With r2SCAN meta-GGA, we obtain for BiMg2ZrO6 (R3) an rms vibrational amplitude of bismuth in the c direction at 298 K of 0.066 Å, a √⟨u_⊥c²⟩ of Bi at 298 K of 0.061 Å, an rms vibrational amplitude of magnesium in the c direction at 298 K of 0.078 Å, a √⟨u_⊥c²⟩ of Mg at 298 K of 0.071 Å, an rms vibrational amplitude of zirconium in the c direction at 298 K of 0.065 Å and a √⟨u_⊥c²⟩ of Zr at 298 K of 0.059 Å.